Calculated properties

DFT-HSE06 run on 4H-carborundum, interstitial B atom (Bᵢ), lowest-energy configuration for each charge state (remark: not checked against measurements) finished: ε(+3/+2) − E_VBM at ΔV/V = -1.5% (hydrostatic) = 1.034 eV, ε(+3/+2) − E_VBM at ΔV/V = +1.5% (hydrostatic) = 0.985 eV, CTL (+3/+2) referenced to the valence band edge, -2% in-plane biaxial strain on (001) = 0.793 eV, CTL (+3/+2) referenced to the valence band edge, +2% in-plane biaxial strain on (001) = 1.033 eV, Fermi level above EV at which the stable charge state changes between +3 and +2, at -1% strain under uniaxial stress along [100] = 0.915 eV, Fermi level above EV at which the stable charge state changes between +3 and +2, at +1% strain under uniaxial stress along [100] = 0.996 eV
r2SCAN+rVV10 on rev-vdW-DF2 geometries run on clean tungsten (110) surface, ordered monolayer of the thiol C8H18S (R-SH → RS* + ½ H2, R = octyl), 3.54 molecules/nm², 1 per cell (remark: this kind of calculation missed its lab check; such changes were mostly too negative) finished: work function change upon coating = -2.26 eV
optB88-vdW on rev-vdW-DF2 geometries run on surface-hydroxylated alpha-Al₂O₃(0001) with bridged OH groups at an areal density of 15.3 nm⁻², ordered monolayer of the silanetriol C4H12O3Si (O-H* + R-Si(OH)3 → O-Si(OH)2R* + H2O, R = butyl), 5.11 molecules/nm², 1 per cell (remark: this kind of calculation missed its lab check; such changes were mostly too negative; the silanes aren't cross-linked) finished: change in work function after coating, taken as the vacuum-level step with band bending neglected = 0.95 eV
HSE06 on r2SCAN geometries run on zinc(II) selenide (ZnSe) in F4̄3m, intrinsic SF on (111), periodic images 46 Å apart finished: calculated band gap of the perfect crystal = 2.420 eV
scalar-relativistic MP2 run on an isolated pair of neutral Ge and Ir atoms, lowest electronic state found, relative to the separate atoms (remark: not checked against measurements) finished: energy relative to the separated atoms at R = 0.9 Å = 303.3 eV
PBE0-D3(BJ)//ωB97X-D3(BJ) run on gas-phase dissociative ionization e⁻ + Ir(Me-amd) → Ir + Me-amd⁺ (rearranged) + 2 e⁻, Me-amd: N,N'-dimethylacetamidinato (remark: not checked against measurements; includes a large, rough spin-orbit shift) finished: thermochemical threshold at 0 K = 11.12 eV
DFT-HSE06 run on nitrogen incorporated in place of oxygen in an amorphous oxide of In, Ga and Zn in the atomic ratio 3:1:1, oxygen position formerly bound to one zinc (1.92 Å) and two indium atoms (2.06, 2.08 Å) (remark: a learned potential made the glass; not checked against measurements, and a related check on crystals missed; a single hole may be bound too weakly; one site in one model) finished: correlation energy U = 0.11 eV
ωB97M-V//ωB97X-D3(BJ) run on gas-phase dissociative electron attachment e⁻ + EtNH2 → CH3CHNH2⁻ + H, parent molecule: ethylamine (remark: not checked against measurements) finished: thermochemical threshold at 0 K = 4.34 eV
rev-vdW-DF2 run on reaction ZrCpCl2* → ZrCl2* + (Cp)* on Si-terminated ZrSi2(021) (axes c < a < b) (remark: this method missed its lab check; close to its periodic image, so may depend on the cell's size; the barrier may be too low, as DFT didn't follow the whole path; a much lower path may exist) finished: forward activation barrier from the adsorbed reactant = 2.03 eV
optB88-vdW//rev-vdW-DF2 run on surface dissociation step N₂(ad) → 2 N(ad) on molybdenum(110) with a pre-existing oxygen coverage of 10.7 atoms per nm², 1.12 nm² surface supercell (remark: not checked against measurements; the layer rearranges into a higher form than its reference, and a lower one may exist; the layer has a lower arrangement that the search missed) finished: ΔEr (each adsorbed species calculated separately) = -2.26 eV
r2SCAN+rVV10 run on H/Si₀.₅Ge₀.₅(100)-(2×1) with two H per dimer, one on each atom, C atom (in C2H2F3O2; bonded to H, 2 O and C) of reacted CF3COOH (turned into C2H2F3O2 (with H from the slab, on Si)), areal coverage of 0.82 per square nanometer (remark: one random arrangement of the alloy; other products may be lower) finished: internuclear distance of the carbon-hydrogen bond = 1.10 Å, internuclear distance of the carbon-oxygen bond = 1.39 Å, r(C-C) = 1.53 Å, z − z(top heavy atom of the adsorbate-free surface) = 1.8 Å
CCSD(T)//ωB97X-D3(BJ) run on the gas-phase dissociation SiHCl2Br → SiHCl2 + Br (remark: not checked against measurements) finished: bond dissociation energy D_0 = 3.96 eV
r2SCAN+rVV10 run on orthorhombic Pca21 ZrO₂ in which Ce occupies 12.5% of the cation sites as a cluster of neighbouring dopants, no applied stress, Zr₂₈Ce₄O₆₄ supercell, polarization reversed uniformly by way of the tetragonal phase finished: volume per cation site at the transition state = 34.81 Å^3, calculated bandgap (at the transition state) = 2.51 eV
ωB97X-D3(BJ) run on gaseous NbO2(OH)⁻, doublet, anion of: hydroxodioxoniobium finished: Hirshfeld charge on Nb = 0.48 e, Hirshfeld charge q per single-atom O ligand on the central Nb = -0.58 e, charge on the hydroxy group from Hirshfeld population analysis = -0.33 e, Hirshfeld Nα − Nβ for the Nb atom = 0.97, Hirshfeld spin population on each terminal O atom bonded to the central Nb = 0.01, Hirshfeld Nα − Nβ for the hydroxo ligand = 0.01
ωB97M-V/SMD//B3LYP-D4 with 12 explicit outer waters plus a DLPNO-CCSD(T) correction found without them run on the aqueous equilibrium [NbF4(OH)(H2O)] ⇌ [NbOF4(H2O)]⁻ + H⁺ (remark: the same calculation in ωB97M-V/SMD missed its lab check; the method's mean absolute error on like measurements is 1.9 log units; a species often fell apart among outer waters) finished: acid dissociation exponent at 25 °C = -8.2
r2SCAN+rVV10 run on layered hexagonal Al₀.₇₅Sc₀.₂₅N (layers constrained to be planar) doped with 12.5% Zn on the cation sublattice and charge-compensated by 4.17% vacancies on the N sublattice, σ = 0, single SQS configuration, Al₃₀Sc₁₂Zn₆N₄₆ (remark: not checked against measurements) finished: energy relative to the wurtzite phase = 76.5 meV per formula unit
scalar-relativistic Hartree-Fock run on single gas-phase pair of neutral Li and Pd atoms, lowest-lying state found, central collision (b = 0), energy in the centre-of-mass frame (remark: not checked against measurements) finished: classical turning point at 1 eV = 1.666 Å, classical turning point at 3 eV = 1.465 Å, classical turning point at 10 eV = 1.197 Å, classical turning point at 30 eV = 0.958 Å, classical turning point at 100 eV = 0.707 Å, classical turning point at 300 eV = 0.501 Å
transition-state theory on optB88-vdW//r2SCAN+rVV10 (no better than guessing on published processes) run on bare Co(0001) versus amorphous SiO2 with 4.1 OH per nm², initial uptake of HfCl4 after the inhibitor bis(dimethylamino)dimethylsilane (100 Pa; a layer with a one-molecule gap in each cell wherever it stays, which leaves Co(0001) with none), precursor at 10 Pa (remark: r2SCAN+rVV10 missed its lab check on sticking probabilities; first steps on ideal surfaces, not a film's selectivity; one patch of a glass that a learned potential made; the limits are for a further step that takes 1 s or no time; the slab has a lower form; this approach missed its lab check on selectivity; uptake on Co(0001) may be too high; uptake on SiO2 may be too high) finished: minimum log10 ratio of the uptake rate on Co(0001) to that on SiO₂ at 350 °C = -1.1, maximum log10 ratio of uptake rates, Co(0001) over SiO₂, at 350 °C (upper bound) = 1.0
harmonic transition-state theory on rev-vdW-DF2 run on scission of SiH₂CH₂CHCH₂* into SiHCH₂CHCH₂* and H* on Si-terminated MnP-type RhSi(011) (cell axes ordered b < a < c) (remark: this method missed its lab check on barriers; no saddle was found on the path) finished: base-10 logarithm of the forward reaction rate constant in s⁻¹ at 200 °C = 9.6, base-10 logarithm of the forward reaction rate constant in s⁻¹ at 300 °C = 10.4, base-10 logarithm of the forward reaction rate constant in s⁻¹ at 400 °C = 11.0, common logarithm of the rate constant of the back reaction in s⁻¹ per site, at 300 °C and unit coverages = 8.7
CCSD(T)-corrected RPA+rSE//r2SCAN+rVV10 run on AlMe2Cl adsorbed on Si(100)-(2×1), with one NH2 and one H on each dimer, and every NH2 on the same side of the row, 0.85 intact molecules per nm² (remark: not checked against measurements; counts from the monomer, though the vapour can be largely dimers) finished: adsorption energy (negative if bound) = -1.60 eV
DFT-r2SCAN run on amorphous InGaZnO4 of low density (4.75 g/cm³), H atom (of a hydroxyl; nearest O at 0.992 and 1.80 Å; its O has Ga at 1.92 Å (which has 4 O), In at 2.21 Å (5 O)) at interstitial H (charge -1; as a hydroxyl; nearest metals Ga at 2.5 Å, Zn at 2.7 Å, In at 2.8 Å, In at 3.1 Å and In at 3.1 Å) (remark: such values missed their lab check, which had only other elements; a learned potential made the glass; metals trap two of the electrons, and in HSE06 such forms are almost never as stable as charge +1; includes a lasting rearrangement of the glass) finished: ²H quadrupolar coupling constant (C_Q) = 0.216 MHz, asymmetry parameter η of the electric field gradient tensor = 0.09
DFT-r2SCAN run on tungsten at the coincidence-lattice interface between Ru(0001) and the Si-terminated (111) face of cubic 3C-SiC, interfacial solute density of one atom per 0.76 nm², 4:3 surface cells in coincidence at 30°, SiC side strained by 1.4% and 1.4% (remark: this method missed its lab check; an idealized interface, with no sites tried inside the SiC; includes a transfer of charge that parted faces wouldn't have) finished: Rice-Wang ΔW_sep per solute, solute retained on the cleaved SiC surface (< 0 embrittling) = 2.89 eV, solute-induced change in the work of separation per unit area, with the solute left on the SiC fracture surface = 0.61 J m⁻²
r2SCAN+rVV10 run on amorphous SiO₂ surface with 4.1 OH nm⁻², etch step (*O)3Si(OH) + HF(g) → (*O)2SiF(OH) + *OH (HF breaking the Si-O back bond), Si site with initial Si–O bond lengths of 1.60, 1.63, 1.64 and 1.64 Å, cell area 1.45 nm² (remark: one patch of a glass that a learned potential made; one site of one small amorphous model; the surface is metastable, as it has a lower form) finished: r(Si-F) at the TS, bond formed = 2.01 Å, r(O-H) at the TS, bond formed = 1.07 Å, fluorine-hydrogen distance in the transition-state geometry, for the bond that breaks = 1.35 Å, silicon-oxygen distance in the transition-state geometry, for the bond that breaks = 1.84 Å, ν_imag of the transition state (lower bound) = 394 cm^-1
DFT-PBEsol run on Pt diffusion along the Σ9 (221)[1-10] symmetric tilt grain boundary in fcc Cu (remark: the same calculation in r2SCAN missed its lab check) finished: substitutional Pt energy relative to the most stable Pt site there = 0.00 eV, energy of the Pt_Cu–v_Cu pair above the most favourable Pt configuration there = 0.47 eV, excess energy of interstitial or interstitialcy Pt over the most favorable Pt state there = 0.97 eV
vdW-DF2 run on adsorbed TaCl₅ on bare Ru(0001), 0.99 intact molecules per nm² finished: minimum Ta-Ru distance between adsorbate Ta and surface Ru = 2.59 Å
DFT-r2SCAN run on magnesium-doped wurtzite ZnO (16.7% of cation sites), (0001) layer biaxially strained by 0%, one quasi-random Zn₄₀Mg₈O₄₈ structure, one polar domain (remark: the same calculation in r2SCAN+rVV10 missed its lab check) finished: effective piezoelectric coefficient d33,f of a clamped film along the film normal = 6.27 pm/V
scalar-relativistic r2SCAN run on single gas-phase pair of neutral Al and Rb atoms, lowest-energy electronic solution found, classical scattering integral over the repulsive part of the pair potential, energy as ECM (remark: not checked against measurements) finished: elastic momentum-transfer cross section Qm at 100 eV = 3.91 Å², elastic momentum-transfer cross section Qm at 300 eV = 2.12 Å², elastic momentum-transfer cross section Qm at 1000 eV = 1.02 Å², elastic momentum-transfer cross section Qm at 3000 eV = 0.466 Å²
r2SCAN+rVV10 run on perovskite SrHfO₃ with 1 Ga and 1 Nb both substituting for Hf per 8 formula units, lowest-energy arrangement identified, zero stress, space group P1̄ (remark: not checked against measurements) finished: calculated bandgap = 3.48 eV
HSE06 on r2SCAN geometries run on non-crystalline In–Ga–Zn oxide with [In]:[Ga]:[Zn] = 5:1:3, O atom (bonded to 2 In, 1 Ga and 1 Zn at 1.89 to 2.27 Å), non-defective cell, melt-quench realization 3 (remark: such values missed their lab check; a learned potential made the glass) finished: oxygen-17 quadrupolar coupling C_Q = 2.10 MHz
rev-vdW-DF2 run on surface decomposition of SiBrI₂* to SiI₂* + Br* on the Si termination of tetragonal-phase MoSi₂(112) (remark: this method missed its lab check; the surface itself rearranges) finished: forward activation barrier from the adsorbed reactant = 0.46 eV
B2GP-PLYP-D3(BJ)//ωB97X-D3(BJ) run on gaseous GaH2I, name: dihydridoiodogallium finished: vertical ionization energy = 9.56 eV
HISS run on interstitial O in amorphous In-Ga-Zn oxide (In:Ga:Zn = 1:3:2), at a site where it rests at charge 0 as a peroxide ion, with O bonded to Zn at 2.06 Å, In at 2.16 Å, Zn at 2.17 Å, and O bonded to Zn at 1.94 Å, Zn at 1.99 Å (remark: a learned potential made the glass; not checked against measurements, and a related check on crystals missed; a single hole may be bound too weakly; one site in one model) finished: E_CBM - E(−/0) = 1.49 eV, E_CBM - E(2−/−) = 1.89 eV, acceptor ionization energy (−/0) = 2.20 eV, E(2−/−) - E_VBM = 1.79 eV